With r2SCAN+rVV10, we obtain for the reaction Ru(EtCp)* + H2 → RuH(EtCp)* + H* (with that H on an atom that held the fragment) on amorphous MoO3 with 4.1 OH per nm² (a model of molybdenum's native oxide), carrying the product of O-H* + Ru(EtCp)(NC4H4) → O-Ru(EtCp)* + pyrrole (surface cell area 1.46 nm²) (remark: not checked against measurements; one patch of a glass that a learned potential made; the precursor's own reaction is doubtful) a ΔE, separated reactants → adsorbed products of -0.39 eV.
With r2SCAN+rVV10, we obtain for the reaction Ru(EtCp)(dmpd) → C14H19Ru* + H* (by C-H scission; Ru(EtCp)(dmpd) = (2,4-dimethylpentadienyl)(ethylcyclopentadienyl)ruthenium) at a full inhibitor layer of 3-hexyne (bound by hexyne → C6H9* + ½ H2; 2.7 per nm²), less one molecule per cell, on clean (111) facet of Cu (surface cell area 1.48 nm²) (remark: an unconfirmed saddle; the inhibitors move aside, over an unknown barrier) a reacting C-H distance at the transition state of 1.65 Å, a reacting H-Cu distance at the transition state of 1.59 Å and a reacting C-Cu distance at the transition state of 2.10 Å.
With transition-state theory on rev-vdW-DF2//r2SCAN+rVV10, we obtain for the reaction [C6H6N]* + Hf(MeCp)2Me(OMe) → Me* + [C6H6N]Hf(MeCp)2(OMe)* (Hf(MeCp)2Me(OMe) = methoxo(methyl)bis(methylcyclopentadienyl)hafnium) at a full inhibitor layer of aniline (bound by aniline → C6H6N* + ½ H2; 2.7 per nm²) on bare W(110) (1.48 nm² cell, gas at 10 Pa) (remark: not checked against measurements; an unconfirmed saddle; with estimated vibrations) a log10(net TOF / s⁻¹) at 150 °C, without competing reactions of -10.6, a log10(net TOF / s⁻¹) at 250 °C, without competing reactions of -9.6 and a log10(net TOF / s⁻¹) at 350 °C, without competing reactions of -9.3.
With r2SCAN+rVV10, we obtain for the reaction [C5H9O2]* + Mo(CO)6 → [C5H9O2]Mo(CO)5* + CO at a full inhibitor layer of pivalic acid (bound by tBuCOOH → C5H9O2* + ½ H2; 3.9 per nm²) on clean TiN(100) (surface cell area 1.78 nm²) (remark: not checked against measurements; from a constrained structure, not a true saddle; its electronic state is in doubt; the reference layer relaxed to a lower form) an Ea from the adsorbed state of 5.44 eV.
With transition-state theory on optB88-vdW//r2SCAN+rVV10, we obtain for the reaction O-[C3H9Si]* + NiCp2 → O-Ni(C5H5)* + [C3H9Si]C5H5 (NiCp2 = bis(cyclopentadienyl)nickel) at a full inhibitor layer of (dimethylamino)trimethylsilane (bound by SiMe3(NMe2) + H* → SiC3H9* + C2H7N; 2.8 per nm²), less one molecule per cell, on amorphous SiO2 with 4.1 OH per nm² (1.45 nm² cell, gas at 10 Pa) (remark: not checked against measurements; a higher saddle may lie on the way; an unconfirmed saddle; one patch of a glass that a learned potential made; the slab has a lower form; with estimated vibrations) a decadic logarithm of the rate coefficient in s⁻¹ for reaction out of the adsorbed state at 250 °C of -20.5.
With ωB97M-V//r2SCAN+rVV10, we obtain for the reaction O-H* + MoF6 → O-MoF5* + HF (with that O pulled off the surface) on hydroxylated monoclinic HfO₂(1̄11) slab with a terminal OH density of 2.3 nm⁻² and a bridging OH density of 2.3 nm⁻² (surface cell area 1.31 nm²) (remark: r2SCAN+rVV10 missed its lab check on barriers; a lower path may exist; includes a rearrangement of the surface; the adsorbed and transition states count from slightly different forms of the surface; the adsorbed molecule has a nearly broken bond) an Ea from the adsorbed state of 0.73 eV.
Calculations on HfCl4 adsorbed on a full inhibitor layer of (dimethylamino)trimethylsilane (bound by SiMe3(NMe2) → SiC3H9* + C2H6N*; 1.1 per nm²), less one molecule per cell, on Ru(0001) with a (2×2) overlayer of 0.25 ML O in hcp hollow sites (surface cell area 1.76 nm²) with transition-state theory on rev-vdW-DF2//r2SCAN+rVV10 (remark: not checked against measurements; with estimated vibrations) yield an Arrhenius activation energy Ea,des for desorption of the intact molecule, T = 250 °C of 2.44 eV, a log10 of the rate coefficient for molecular desorption in s⁻¹ at 150 °C of -11.8, a log10 of the rate coefficient for molecular desorption in s⁻¹ at 250 °C of -6.3 and a log10 of the rate coefficient for molecular desorption in s⁻¹ at 350 °C of -2.5.
With transition-state theory on ωB97M-V//r2SCAN+rVV10, we obtain for the reaction [C6H6N]* + HfCl4 → Cl* + [C6H6N]HfCl3 at a full inhibitor layer of aniline (bound by aniline → C6H6N* + H*; 2.7 per nm²), less one molecule per cell, on bare a-Al₂O₃ (1.11 nm² periodic slab, gas held at 10 Pa) (remark: not checked against measurements; from a constrained structure, not a true saddle; one patch of a glass that a learned potential made; the products lie above the transition state; with estimated vibrations) a decadic logarithm of the rate coefficient in s⁻¹ for reaction out of the adsorbed state at 250 °C of -3.1.